methylated amorphous SiO2 (a model of SiOCH), with 2.8 Si-CH3 and 1.4 OH per nm², reaction O-[C3H9Si]* + Ir(acac)3 → O-Ir(acac)2* + [C3H9Si]acac (Ir(acac)3 = tris(acetylacetonato)iridium) at a full inhibitor layer of (dimethylamino)trimethylsilane (bound by SiMe3(NMe2) + H* → SiC3H9* + C2H7N; 0.7 per nm²), 1.45 nm² cell, gas at 10 Pa | transition-state theory on optB88-vdW//r2SCAN+rVV10 (remark: not checked against measurements; crowded by its periodic images; from a constrained structure, not a true saddle; one patch of a glass that a learned potential made; the slab may have a lower form; with estimated vibrations) | log10 of the rate constant from the adsorbed state in s⁻¹ at 250 °C: -30.7
adsorbed CH3C(CH2)CH3 on the Ru/Si-terminated (110) surface of CsCl-type RuSi | optB88-vdW//rev-vdW-DF2 (remark: the same calculation in rev-vdW-DF2 missed its lab check on binding energies) | Gibbs free energy change on adsorption (harmonic) at 200 °C and 10 Pa: 0.48 eV | Gibbs free energy change on adsorption (harmonic) at 300 °C and 10 Pa: 0.74 eV | Gibbs free energy change on adsorption (harmonic) at 400 °C and 10 Pa: 1.00 eV
amorphous TiO2 with 4.1 OH per nm², butylphosphonic acid adsorbed, 1.46 nm² cell | optB88-vdW//r2SCAN+rVV10 (remark: not checked against measurements; one patch of a glass that a learned potential made) | molecular adsorption energy, E(surface + molecule) − E(surface) − E(molecule): -2.23 eV
silicon (100) surface (2×1) whose dimers each carry one hydrogen atom and one OH group, with all the groups on the same side of the row, C atom (in C9H24HfN3; bonded to 3 H and N; one of 3 alike) of the adsorbed product of the step O-H* + Hf(NEtMe)4 → O-Hf(NEtMe)3* + HNEtMe, coverage 0.85 per nm² | PBEsol ΔSCF on r2SCAN+rVV10 geometries (remark: not checked against measurements; the product may have lower forms) | ΔBE(C 1s) relative to C bonded to 3 H and 1 N in Hf(NEtMe)4(g): -0.27 eV
the reaction WOF4* + SiI3* → WOF3* + SiFI3* on Si-terminated tetragonal WSi2(112) | harmonic transition-state theory on rev-vdW-DF2 (remark: this method missed its lab check on barriers; further bonds break past the saddle) | base-10 logarithm of the per-site forward rate constant in s⁻¹ at 200 °C and unit coverages: 8.2 | base-10 logarithm of the per-site forward rate constant in s⁻¹ at 300 °C and unit coverages: 9.0 | base-10 logarithm of the per-site forward rate constant in s⁻¹ at 400 °C and unit coverages: 9.6 | lg(k_rev/s⁻¹) at 300 °C, site-normalised, unit coverages: 1.8
gas-phase dissociation As(SiMe3)Cl2⁻ → As(SiMe3)Cl + Cl⁻ | ωB97M-V//ωB97X-D3(BJ) (remark: not checked against measurements) | fragmentation energy at 0 K: 1.29 eV
zinc blende BP (F-43m), substitutional gallium impurity at the boron site, neutral | r2SCAN + T-matrix (remark: not checked against measurements) | ν_res for phonon scattering: 4.7 THz
the gas-phase reaction GeMe2(NMe2)2 → GeMe2(NMe2) + NMe2 | PBE0-D3(BJ) | d_reactant(Ge-N), leaving ligand: 1.839 Å | Wiberg-Mayer bond order to the leaving group (total): 0.84 | relaxed bond force constant k_relaxed for the bond that dissociates: 311 N/m | Bader charge of the leaving ligand in the reactant: -0.56 e | D_e (frozen fragment geometries): 325 kJ/mol
gas-phase ion-pair formation e⁻ + Sn(NHMe)(NEtMe) → Sn(NHMe)⁻ + NEtMe⁺ (rearranged) + e⁻ | PBE0-D3(BJ)//ωB97X-D3(BJ) (remark: not checked against measurements) | thermochemical onset at 0 K: 7.16 eV
solid Ru(C9H11O)(C5H5) (C9H11O has SMILES CCCC([O-])=C1C=CC=C1), molecular crystal, space group P212121, 4 formula units per primitive cell, hypothetical packing copied from the Fe analogue | rev-vdW-DF2 (remark: this method missed its lab check on differences between like compounds; this functional's sublimation energies depend on the pseudopotentials) | sublimation energy excluding zero-point and thermal contributions: 116.3 kJ/mol | enthalpy of sublimation at 298 K, estimated as the static sublimation energy minus 2RT: 111.3 kJ/mol | cohesive energy of the crystal relative to unrelaxed molecules: 122.9 kJ/mol | molecular relaxation energy (gas-phase minimum minus isolated molecule at its crystal geometry): -6.6 kJ/mol
In-Ga-Zn oxide (amorphous, 5:1:6 metal atomic ratio), O atom (bonded to 1 In, 1 Ga and 2 Zn; 3.20 Å from the defect) at an O vacancy holding two H (charge 0; as two H on metals; the missing O was bonded to 1 In and 3 Zn; nearest metals Zn at 1.9 Å, Zn at 1.9 Å, In at 2.1 Å, Zn at 2.2 Å and In at 3.6 Å) | DFT (r2SCAN) (remark: such values missed their lab check; a learned potential made the glass) | ¹⁷O C_Q: -3.53 MHz | quadrupole asymmetry parameter η: 0.38
gaseous ZnH(NMe2), name: (dimethylamido)hydridozinc | ωB97X-D3(BJ) | zinc–hydrogen distance (centre to ligand): 1.521 Å | r(Zn-N): 1.813 Å | H-Zn-N bond angle: 180 deg
freestanding HfO2 membrane with (100) faces and 6 cation layers, derived from the centrosymmetric Pbcn polymorph, indexed on a 4.9 × 5.7 × 5.2 Å cell, at -3% biaxial strain, bare | PBEsol on r2SCAN+rVV10 geometries (remark: not checked against measurements) | energy of the equally strained parent crystal relative to the unstrained bulk monoclinic (P21/c) phase: 165.1 meV per cation
interstitial O2 in a-InGaZnO with In:Ga:Zn = 4:1:1, at a site beside a void where it rests at charge 0 as a triplet O2 molecule, with O bonded to no metal, and O bonded to In at 2.59 Å | hybrid DFT (HSE06) (remark: a learned potential made the glass; not checked against measurements, and a related check on crystals missed; one site in one model) | trap depth E_c − E_t (0/2-): 0.44 eV | trap depth E_c − E_t (0/-): 0.75 eV | trap depth E_c − E_t (-/2-): 0.12 eV
Nb5Pd4P4 (I4/m), r2SCAN structure | r2SCAN+SOC + Boltzmann transport with a constant mean free path (remark: the same calculation in r2SCAN missed its lab check) | low-field ordinary Hall constant at 295 K for a field applied along the a direction (positive if hole-like): 0.851 ×10⁻¹⁰ m³/C | ordinary weak-field Hall coefficient at 295 K with the field along the c axis (negative for electron-like carriers): 6.79 ×10⁻¹⁰ m³/C | ordinary R_H at 295 K (low-field limit, directional average, negative if electron-like): 2.83 ×10⁻¹⁰ m³/C
wurtzite ZnO (P63mc), nitrogen–nitrogen complex (N_O–N_O), in its lowest form at each charge | HSEsol (remark: the pair may not be bound; its two charges lie on unlike sites or axes; not checked against measurements) | trap level E_t − E_v (-/2-): 2.28 eV | linear pressure coefficient of ε(-1/-2) − E_VBM: 9 meV/GPa | shift per unit pressure of the (-1/-2) trap depth measured from the conduction band edge, E_C − E_T: 6 meV/GPa
180° polarization domain wall on (21-30) in wurtzite-structure MgTe, an IDB* with a kink every 2½ cells, whose step moves those kinks | HSE06 on r2SCAN+rVV10 geometries (remark: not checked against measurements) | γ_DW: 72.3 mJ/m² | energy barrier for domain-wall motion by one step, per unit area: 54.3 mJ/m²
gas-phase dissociation Ge(vinyl)3 → Ge(vinyl)2 + C2H3 | r2SCAN-D4//ωB97X-D3(BJ) (remark: not checked against measurements) | energy required to break the bond at T = 0 K: 2.34 eV
wurtzite AlN (P63mc), C on N's site next to Ti on Al's site, in its lowest form at each charge | hybrid DFT (HSE06) (remark: not checked against measurements) | lowest principal value of the elastic dipole tensor for q = -1, E_F = E_VBM (positive = expansive): 2.8 eV | P_2 (principal elastic dipole components ordered P_1 ≤ P_2 ≤ P_3, positive = expansive), q = -1, E_F = E_VBM: 15.8 eV | largest principal value of the elastic dipole tensor in charge state -1 with the Fermi level at the VBM (positive for lattice expansion): 18.1 eV
breakup of surface-bound SiHF into surface-bound SiH and F fragments on (021)-oriented, Si-terminated C49 TiSi2 (crystal axes chosen so that a < c < b) | r2SCAN+rVV10//rev-vdW-DF2 (remark: not checked against measurements) | reaction energy with each species adsorbed separately: -0.29 eV
O vacancy with added 2 H near the interface of HfO2 on Si(001), 0.3 Å into the amorphous HfO2 from interface 1, the upper (001) face of Si against HfO2 | HISS (remark: one site in one model; a lower structure may be missing; the passivant doesn't stay bonded at the defect; its depth differs with its charge; not checked against measurements) | total detachment energy of 2 H to free atoms at unchanged charge state +2: 6.66 eV
Al3Ta (I4/mmm), interstitial Al, D022 structure | r2SCAN + transition-state theory with r2SCAN vibrations (remark: this method missed its lab check on diffusion in compounds) | log10 of the basal-plane defect diffusion coefficient in cm²/s at 300 °C: -12.6
net deposition reaction Mo(PF3)6 (g) + 2 SiH3N(CH3)2 (g) -> MoSi2 (s) + 2 HN(CH3)2 (g) + 6 PF3 (g) + 2 H2 (g) | ωB97M(2) with measured sublimation enthalpies and rev-vdW-DF2's formation energy of the solid (remark: the same calculation in ωB97M-V missed its lab check) | ΔH(298 K) of reaction: 1.90 eV
bare GaN (10-10) substrate, Hf atom (in C6H18HfN3; bonded to 3 N, and to 2 N of the surface) of the adsorbed product of the step Hf(NMe2)4 → Hf(NMe2)3* + NMe2*, coverage 1.01 per nm² | HSE06 ΔSCF on r2SCAN+rVV10 geometries (remark: not checked against measurements; the product may have lower forms; less sure for a transition metal in a compound) | ΔBE(Hf 4f7/2) vs. Hf bound to 4 N in Hf(NMe2)4(g): 1.08 eV
pristine (-111) facet of m-ZrO2, C atom (bonded to O and Mo, and to O of the surface) of intact adsorbed Mo(CO)6, coverage 0.75 per nm² | r2SCAN on r2SCAN+rVV10 geometries | ground-state QTAIM charge of C: 1.24 e | C Bader charge (core-hole state, incl. hole charge): 0.40 e | adsorbate Bader electron gain in the core-hole state (overstates charge transfer): 0.71
HN(CH3)2 adsorbed on W(110) | rev-vdW-DF2 (remark: this method missed its lab check on binding energies) | Gibbs free energy change on adsorption (harmonic) at 200 °C and 10 Pa: -0.10 eV | Gibbs free energy change on adsorption (harmonic) at 300 °C and 10 Pa: 0.15 eV | Gibbs free energy change on adsorption (harmonic) at 400 °C and 10 Pa: 0.40 eV
low-density amorphous structure of InGaZnO4 at 4.75 grams per cubic centimetre, O atom (bonded to 1 In, 1 Ga and 1 Zn; 3.21 Å from the defect) at an O vacancy holding one H (charge -1; as H on metal; the missing O was bonded to 1 In and 2 Ga; nearest metals Ga at 1.6 Å, Ga at 1.8 Å, In at 2.3 Å, Zn at 3.2 Å and Zn at 3.2 Å) | DFT (r2SCAN) (remark: such values missed their lab check; a learned potential made the glass; metals trap two of the electrons, and in HSE06 such forms are almost never as stable as charge +1) | ¹⁷O C_Q: 5.30 MHz | quadrupole asymmetry parameter η: 0.50
Ta5N6 (P63/mcm), substitutional aluminum impurity at the tantalum site, the lowest of the inequivalent sites | optB86b-vdW on r2SCAN geometries (remark: not checked against measurements) | dissolution energy of Al with elemental bulk Al and Ta as reference states: -0.57 eV
F at the Σ3 (111)[1-10] symmetric tilt grain boundary (coherent twin) in fcc Cu, substituting for Cu, 6.02 solute atoms per nm² | PBEsol + Landauer transport (remark: the same calculation in r2SCAN missed its lab check on pure metals' clean boundaries; the solute hardly binds there; the solute's site lies off the boundary plane; may not be converged) | excess specific resistance relative to the clean boundary: 1.14 fΩ m² | RA product: 1.17 fΩ m² | mean electron reflection probability: 56.5 % | G/A (Landauer): 0.4846 ×10¹⁵ S/m²
freestanding (-111)-oriented monoclinic Hf0.5Zr0.5O2 (P21/c) thin film with a thickness of 5 cation layers, Hf and Zr in alternate planes, with 1 × (O added as a peroxide) on each face per 44 Å² cell | LDA on r2SCAN+rVV10 geometries (remark: not checked against measurements) | γ_surf (mean of both faces, relative to the crystal and free O2 at 0 K): 1.26 J/m2 | energy above the monoclinic bulk (space group P21/c), with O2 referenced to the free molecule at 0 K: 346.7 meV per cation | adsorption energy per O atom as peroxide, relative to the bare film and O2 (negative if favorable): -0.215 eV | vacuum-level difference ΔE_vac between the two sides (absolute value): 0.02 eV
In-Ga-Zn oxide (amorphous, 5:1:3 metal atomic ratio), O atom (neighbours Ga at 1.86 Å (which has 4 O), Zn at 1.93 Å (4 O), In at 2.03 Å (6 O); 3.53 Å from the defect) at interstitial H (charge -1; as H on metal; nearest metals Zn at 1.7 Å, Ga at 1.7 Å, Zn at 2.8 Å, Zn at 2.9 Å and Ga at 3.1 Å) | LAK ΔSCF on r2SCAN geometries (remark: not checked against measurements; a learned potential made the glass; usually not the lowest form at this charge; includes a lasting rearrangement of the glass; without the cell's charged background, about 0.2 eV higher per unit of positive charge) | O 1s core-level shift (CLS) from the mean O binding energy in the pristine film: -0.67 eV
platinum cluster (n = 2) on a bare TiN(111) substrate with an titanium-terminated surface, lowest form found, unreacted with the surface | RPBE (remark: the same calculation in r2SCAN+rVV10 missed its lab check; the slab's magnetism may be an artefact) | energy gain per atom on clustering of isolated adatoms (positive if clustering is favorable): 0.02 eV | E_(N−1) + E_1 − E_N (adsorbed clusters and isolated adatom): 0.03 eV | formation energy per atom with respect to bulk metal: -1.36 eV | mean adsorption energy per atom relative to free atoms (positive = exothermic): 6.19 eV